Relaxed structures from a DFT study of TiF4 adsorbed on Si-terminated C54-TiSi2(111) precovered with 5.9 I per nm²

They can include metastable forms and reference structures, such as a clean host or a free molecule. Learned potentials proposed many of the starting structures, and made any amorphous part.

A slab (F4I8Si48Ti25), relaxed in rev-vdW-DF2 with the first 30 atoms held:
85
Lattice="11.8869 0 0 -3.2621 11.4608 0 0 0 27.5" pbc="T T F"
Si 0.07 2.651 6
Si 6.014 2.651 6
Si 2.945 6.471 6
Si 8.889 6.471 6
Si -0.123 10.292 6
Si 5.82 10.292 6
Si 3.042 1.896 6.934
Si 8.986 1.896 6.934
Si -0.026 5.716 6.934
Si 5.917 5.716 6.934
Si 2.849 9.536 6.934
Si 8.792 9.536 6.934
Ti 5.072 0.384 7.256
Ti 11.016 0.384 7.256
Ti 2.004 4.204 7.256
Ti 7.947 4.204 7.256
Ti -1.065 8.024 7.256
Ti 4.879 8.024 7.256
Ti -0.968 3.448 8.19
Ti 4.975 3.448 8.19
Ti 1.907 7.269 8.19
Ti 7.85 7.269 8.19
Ti -1.162 11.089 8.19
Ti 4.782 11.089 8.19
Si 1.062 1.936 8.512
Si 7.005 1.936 8.512
Si 3.937 5.757 8.512
Si 9.88 5.757 8.512
Si 0.868 9.577 8.512
Si 6.812 9.577 8.512
Si 3.962 1.221 9.436
Si 0.905 5.035 9.425
Si 6.837 5.046 9.426
Si 3.772 8.862 9.447
Si 9.935 1.202 9.452
Si -2.192 8.83 9.451
Si 2.923 3.47 9.734
Si 8.819 3.471 9.694
Si -0.18 7.279 9.694
Si 5.803 7.289 9.735
Si 2.679 11.121 9.722
Si 8.692 11.089 9.788
Si -0.344 10.251 10.411
Si 0.014 2.728 10.526
Si 2.863 6.568 10.524
Si 5.744 10.362 10.528
Si 5.935 2.689 10.619
Si 8.785 6.48 10.609
Ti 1.988 1.102 11.149
Ti 7.95 1.168 11.064
Ti -1.045 4.988 11.073
Ti 4.85 4.968 11.115
Ti 1.778 8.823 11.075
Ti 7.749 8.794 11.166
Ti 10.911 0.394 11.974
Ti 5.091 0.492 12.033
Ti 1.899 4.198 11.988
Ti 7.853 4.204 11.958
Ti -1.146 8 11.984
Ti 4.759 8.041 11.972
Si 3.879 2.676 12.143
Si 9.872 2.704 12.149
Si 0.869 6.516 12.105
Si 6.715 6.482 12.167
Si 3.703 10.327 12.21
Si -2.409 10.221 12.709
Si -0.019 10.34 12.661
Si 0.334 2.366 12.881
Si 3.173 6.206 12.88
Si 6.068 10.004 12.875
Si 8.823 6.748 13.139
Si 5.936 3.063 13.222
F -2.436 10.112 14.484
I 9.226 3.876 14.555
I 2.683 11.297 14.648
I 9.896 0.074 14.826
I -0.122 7.688 14.778
I 1.529 3.499 14.872
I 4.194 7.488 14.855
I 5.419 3.609 15.666
I 8.076 7.412 15.705
F -0.557 10.728 16.226
Ti -1.82 9.491 16.394
F 8.72 10.37 17.137
F -1.226 8.534 17.749

A slab (F4I8Si48Ti25), relaxed in rev-vdW-DF2 with the first 30 atoms held:
85
Lattice="11.8869 0 0 -3.2621 11.4608 0 0 0 27.5" pbc="T T F"
Si 0.07 2.651 6
Si 6.014 2.651 6
Si 2.945 6.471 6
Si 8.889 6.471 6
Si -0.123 10.292 6
Si 5.82 10.292 6
Si 3.042 1.896 6.934
Si 8.986 1.896 6.934
Si -0.026 5.716 6.934
Si 5.917 5.716 6.934
Si 2.849 9.536 6.934
Si 8.792 9.536 6.934
Ti 5.072 0.384 7.256
Ti 11.016 0.384 7.256
Ti 2.004 4.204 7.256
Ti 7.947 4.204 7.256
Ti -1.065 8.024 7.256
Ti 4.879 8.024 7.256
Ti -0.968 3.448 8.19
Ti 4.975 3.448 8.19
Ti 1.907 7.269 8.19
Ti 7.85 7.269 8.19
Ti -1.162 11.089 8.19
Ti 4.782 11.089 8.19
Si 1.062 1.936 8.512
Si 7.005 1.936 8.512
Si 3.937 5.757 8.512
Si 9.88 5.757 8.512
Si 0.868 9.577 8.512
Si 6.812 9.577 8.512
Si 3.965 1.206 9.44
Si 9.906 1.215 9.444
Si 0.91 5.031 9.443
Si 6.85 5.049 9.431
Si -2.174 8.861 9.427
Si 3.783 8.857 9.437
Si 2.918 3.45 9.731
Si 8.827 3.483 9.724
Si -0.191 7.296 9.708
Si 5.797 7.283 9.724
Si 2.688 11.104 9.709
Si 8.675 11.104 9.727
Si -0.028 2.702 10.497
Si 5.877 2.673 10.489
Si 2.867 6.539 10.499
Si 5.722 10.37 10.509
Si 8.814 6.493 10.637
Si -0.214 10.292 10.64
Ti 1.978 1.137 11.114
Ti 7.936 1.18 11.1
Ti -1.04 4.975 11.093
Ti 4.858 4.956 11.101
Ti 1.847 8.801 11.099
Ti 7.719 8.786 11.099
Ti 4.944 0.343 11.974
Ti 10.922 0.423 11.961
Ti 1.935 4.23 11.974
Ti 7.901 4.263 12.014
Ti -1.166 8.024 11.975
Ti 4.792 8.053 11.968
Si 6.747 6.491 12.148
Si 3.845 2.663 12.211
Si 9.843 2.706 12.228
Si 0.84 6.518 12.202
Si -2.285 10.295 12.159
Si 3.718 10.353 12.236
Si 0.308 2.468 12.847
Si 6.143 2.603 12.821
Si 3.195 6.26 12.844
Si 6.069 10.073 12.857
Si 8.781 6.91 13.242
Si -0.252 10.684 13.25
I 0.147 7.602 14.574
I 9.017 3.768 14.655
I 2.939 11.402 14.683
I 7.179 11.312 14.832
I 1.425 3.679 14.877
I 4.41 7.366 14.858
F 5.112 3.637 15.465
I 8.243 7.443 15.688
I -0.833 11.221 15.69
Ti 5.327 3.534 17.217
F 6.497 2.281 17.61
F 5.885 5.083 17.831
F 3.778 3.157 17.959

A slab (F4I8Si48Ti25), relaxed in rev-vdW-DF2 with the first 30 atoms held:
85
Lattice="11.8869 0 0 -3.2621 11.4608 0 0 0 27.5" pbc="T T F"
Si 0.07 2.651 6
Si 6.014 2.651 6
Si 2.945 6.471 6
Si 8.889 6.471 6
Si -0.123 10.292 6
Si 5.82 10.292 6
Si 3.042 1.896 6.934
Si 8.986 1.896 6.934
Si -0.026 5.716 6.934
Si 5.917 5.716 6.934
Si 2.849 9.536 6.934
Si 8.792 9.536 6.934
Ti 5.072 0.384 7.256
Ti 11.016 0.384 7.256
Ti 2.004 4.204 7.256
Ti 7.947 4.204 7.256
Ti -1.065 8.024 7.256
Ti 4.879 8.024 7.256
Ti -0.968 3.448 8.19
Ti 4.975 3.448 8.19
Ti 1.907 7.269 8.19
Ti 7.85 7.269 8.19
Ti -1.162 11.089 8.19
Ti 4.782 11.089 8.19
Si 1.062 1.936 8.512
Si 7.005 1.936 8.512
Si 3.937 5.757 8.512
Si 9.88 5.757 8.512
Si 0.868 9.577 8.512
Si 6.812 9.577 8.512
Si 3.963 1.235 9.43
Si 9.927 1.214 9.435
Si 6.851 5.025 9.447
Si 0.898 5.056 9.434
Si 3.755 8.85 9.437
Si -2.163 8.867 9.437
Si 2.901 3.48 9.732
Si 8.828 3.454 9.708
Si -0.177 7.315 9.725
Si 5.761 7.279 9.719
Si 2.688 11.121 9.712
Si 8.671 11.105 9.722
Si -0.022 2.732 10.509
Si 8.769 6.508 10.452
Si 5.741 10.341 10.487
Si 5.937 2.655 10.641
Si 2.867 6.5 10.606
Si -0.217 10.328 10.566
Ti 1.979 1.146 11.106
Ti 7.998 1.145 11.087
Ti 4.881 4.945 11.078
Ti -1.092 4.99 11.086
Ti 1.806 8.802 11.132
Ti 7.748 8.775 11.113
Ti 5.018 0.444 11.976
Ti 10.93 0.41 11.969
Ti 7.798 4.123 11.974
Ti 1.916 4.303 11.998
Ti 4.762 7.989 11.978
Si 3.84 2.691 12.136
Si 0.773 6.529 12.066
Ti -1.146 8.109 12.061
Si -2.269 10.349 12.157
Si 3.717 10.324 12.208
Si 9.857 2.704 12.269
Si 6.676 6.436 12.321
Si 0.333 2.438 12.85
Si 8.995 6.359 12.758
Si 6.044 10.082 12.828
Si -0.092 10.54 13.071
Si 2.794 6.835 13.175
Si 5.836 3.077 13.261
F -0.859 7.901 14.133
I 6.332 0.011 14.553
I 8.956 3.598 14.669
I 5.824 7.318 14.71
I 1.42 3.639 14.836
I 7.319 11.232 14.844
I 5.198 3.496 15.702
I 2.119 7.501 15.653
I -0.576 10.722 15.698
F -0.927 5.987 16.055
Ti -0.975 7.758 16.063
F 9.168 8.041 16.132
F -0.424 8.115 17.71

A slab (F4I8Si48Ti25), relaxed in rev-vdW-DF2 with the first 30 atoms held:
85
Lattice="11.8869 0 0 -3.2621 11.4608 0 0 0 27.5" pbc="T T F"
Si 0.07 2.651 6
Si 6.014 2.651 6
Si 2.945 6.471 6
Si 8.889 6.471 6
Si -0.123 10.292 6
Si 5.82 10.292 6
Si 3.042 1.896 6.934
Si 8.986 1.896 6.934
Si -0.026 5.716 6.934
Si 5.917 5.716 6.934
Si 2.849 9.536 6.934
Si 8.792 9.536 6.934
Ti 5.072 0.384 7.256
Ti 11.016 0.384 7.256
Ti 2.004 4.204 7.256
Ti 7.947 4.204 7.256
Ti -1.065 8.024 7.256
Ti 4.879 8.024 7.256
Ti -0.968 3.448 8.19
Ti 4.975 3.448 8.19
Ti 1.907 7.269 8.19
Ti 7.85 7.269 8.19
Ti -1.162 11.089 8.19
Ti 4.782 11.089 8.19
Si 1.062 1.936 8.512
Si 7.005 1.936 8.512
Si 3.937 5.757 8.512
Si 9.88 5.757 8.512
Si 0.868 9.577 8.512
Si 6.812 9.577 8.512
Si 3.966 1.207 9.44
Si 9.907 1.215 9.444
Si 0.911 5.032 9.442
Si 6.85 5.051 9.431
Si -2.175 8.86 9.428
Si 3.781 8.857 9.436
Si 2.919 3.45 9.73
Si 8.826 3.483 9.723
Si -0.191 7.296 9.71
Si 5.796 7.284 9.725
Si 2.689 11.106 9.709
Si 8.675 11.103 9.726
Si -0.024 2.704 10.498
Si 5.88 2.677 10.494
Si 2.866 6.541 10.499
Si 5.721 10.37 10.509
Si 8.814 6.492 10.639
Si -0.215 10.291 10.637
Ti 1.98 1.135 11.114
Ti 7.936 1.18 11.098
Ti -1.038 4.975 11.092
Ti 4.856 4.957 11.099
Ti 1.845 8.802 11.1
Ti 7.718 8.786 11.101
Ti 4.945 0.342 11.975
Ti 10.925 0.42 11.961
Ti 1.937 4.227 11.975
Ti 7.9 4.26 12.011
Ti -1.168 8.021 11.978
Ti 4.789 8.056 11.97
Si 6.744 6.489 12.147
Si 3.854 2.664 12.207
Si 9.846 2.703 12.223
Si 0.84 6.515 12.206
Si -2.283 10.293 12.158
Si 3.721 10.357 12.223
Si 0.315 2.462 12.847
Si 6.152 2.592 12.83
Si 3.196 6.257 12.843
Si 6.066 10.076 12.859
Si 8.775 6.91 13.244
Si -0.245 10.665 13.248
I 9.062 3.781 14.632
I 0.132 7.58 14.58
I 2.942 11.459 14.695
I 7.184 11.309 14.832
I 1.449 3.667 14.879
I 4.385 7.387 14.855
F 5.146 3.708 15.466
I 8.221 7.421 15.697
I -0.835 11.191 15.684
Ti 5.341 3.605 17.219
F 6.839 2.772 17.614
F 3.98 2.728 17.903
F 5.363 5.229 17.892

A slab (F4I8Si48Ti25), relaxed in rev-vdW-DF2 with the first 30 atoms held:
85
Lattice="11.8869 0 0 -3.2621 11.4608 0 0 0 27.5" pbc="T T F"
Si 0.07 2.651 6
Si 6.014 2.651 6
Si 2.945 6.471 6
Si 8.889 6.471 6
Si -0.123 10.292 6
Si 5.82 10.292 6
Si 3.042 1.896 6.934
Si 8.986 1.896 6.934
Si -0.026 5.716 6.934
Si 5.917 5.716 6.934
Si 2.849 9.536 6.934
Si 8.792 9.536 6.934
Ti 5.072 0.384 7.256
Ti 11.016 0.384 7.256
Ti 2.004 4.204 7.256
Ti 7.947 4.204 7.256
Ti -1.065 8.024 7.256
Ti 4.879 8.024 7.256
Ti -0.968 3.448 8.19
Ti 4.975 3.448 8.19
Ti 1.907 7.269 8.19
Ti 7.85 7.269 8.19
Ti -1.162 11.089 8.19
Ti 4.782 11.089 8.19
Si 1.062 1.936 8.512
Si 7.005 1.936 8.512
Si 3.937 5.757 8.512
Si 9.88 5.757 8.512
Si 0.868 9.577 8.512
Si 6.812 9.577 8.512
Si 3.965 1.206 9.44
Si 9.906 1.215 9.444
Si 0.911 5.031 9.442
Si 6.85 5.05 9.431
Si -2.174 8.861 9.427
Si 3.783 8.857 9.436
Si 2.919 3.45 9.731
Si 8.827 3.483 9.724
Si -0.191 7.296 9.709
Si 5.796 7.283 9.724
Si 2.688 11.105 9.709
Si 8.675 11.104 9.727
Si -0.027 2.703 10.497
Si 5.877 2.673 10.49
Si 2.866 6.539 10.499
Si 5.721 10.37 10.509
Si 8.814 6.493 10.638
Si -0.214 10.291 10.64
Ti 1.979 1.136 11.114
Ti 7.936 1.18 11.1
Ti -1.039 4.975 11.093
Ti 4.857 4.956 11.1
Ti 1.847 8.801 11.1
Ti 7.719 8.786 11.1
Ti 4.944 0.343 11.974
Ti 10.923 0.422 11.961
Ti 1.936 4.229 11.974
Ti 7.902 4.262 12.013
Ti -1.167 8.023 11.976
Ti 4.791 8.054 11.969
Si 6.746 6.49 12.147
Si 3.847 2.663 12.21
Si 9.844 2.705 12.227
Si 0.84 6.517 12.203
Si -2.284 10.294 12.159
Si 3.719 10.354 12.233
Si 0.31 2.466 12.847
Si 6.146 2.601 12.822
Si 3.195 6.259 12.843
Si 6.068 10.073 12.858
Si 8.779 6.911 13.243
Si -0.25 10.679 13.25
I 9.029 3.772 14.649
I 0.142 7.596 14.576
I 2.94 11.417 14.687
I 7.179 11.312 14.832
I 1.431 3.675 14.878
I 4.402 7.371 14.857
F 5.126 3.654 15.469
I 8.236 7.437 15.691
I -0.834 11.211 15.689
Ti 5.343 3.534 17.219
F 6.636 2.404 17.596
F 3.84 2.982 17.944
F 5.731 5.122 17.864

A slab (I8Si48Ti24), relaxed in rev-vdW-DF2 with the first 30 atoms held:
80
Lattice="11.8869 0 0 -3.2621 11.4608 0 0 0 27.5" pbc="T T F"
Si 0.07 2.651 6
Si 6.014 2.651 6
Si 2.945 6.471 6
Si 8.889 6.471 6
Si -0.123 10.292 6
Si 5.82 10.292 6
Si 3.042 1.896 6.934
Si 8.986 1.896 6.934
Si -0.026 5.716 6.934
Si 5.917 5.716 6.934
Si 2.849 9.536 6.934
Si 8.792 9.536 6.934
Ti 5.072 0.384 7.256
Ti 11.016 0.384 7.256
Ti 2.004 4.204 7.256
Ti 7.947 4.204 7.256
Ti -1.065 8.024 7.256
Ti 4.879 8.024 7.256
Ti -0.968 3.448 8.19
Ti 4.975 3.448 8.19
Ti 1.907 7.269 8.19
Ti 7.85 7.269 8.19
Ti -1.162 11.089 8.19
Ti 4.782 11.089 8.19
Si 1.062 1.936 8.512
Si 7.005 1.936 8.512
Si 3.937 5.757 8.512
Si 9.88 5.757 8.512
Si 0.868 9.577 8.512
Si 6.812 9.577 8.512
Si 3.968 1.206 9.441
Si 9.907 1.213 9.445
Si 0.911 5.032 9.441
Si 6.851 5.05 9.432
Si -2.174 8.861 9.427
Si 3.782 8.857 9.436
Si 2.917 3.449 9.726
Si 8.828 3.483 9.723
Si -0.192 7.296 9.709
Si 5.795 7.283 9.721
Si 2.69 11.107 9.711
Si 8.675 11.103 9.725
Si -0.022 2.703 10.499
Si 5.887 2.679 10.504
Si 2.863 6.538 10.494
Si 5.718 10.369 10.505
Si 8.815 6.491 10.641
Si -0.213 10.29 10.635
Ti 1.982 1.133 11.113
Ti 7.938 1.179 11.106
Ti -1.036 4.973 11.093
Ti 4.855 4.959 11.095
Ti 1.847 8.8 11.102
Ti 7.715 8.786 11.095
Ti 4.941 0.339 11.973
Ti 10.927 0.422 11.961
Ti 1.941 4.229 11.969
Ti 7.899 4.26 12.01
Ti -1.166 8.022 11.976
Ti 4.792 8.055 11.965
Si 6.748 6.49 12.145
Si 3.855 2.662 12.2
Si 9.85 2.704 12.223
Si 0.838 6.513 12.206
Si -2.289 10.289 12.154
Si 3.715 10.352 12.241
Si 0.322 2.464 12.849
Si 6.147 2.595 12.846
Si 3.191 6.267 12.837
Si 6.066 10.08 12.853
Si 8.773 6.93 13.244
Si -0.251 10.661 13.244
I 9.095 3.805 14.621
I 0.14 7.576 14.578
I 2.93 11.415 14.686
I 4.422 7.347 14.85
I 7.177 11.32 14.83
I 1.494 3.654 14.871
I 8.241 7.456 15.692
I -0.847 11.165 15.684
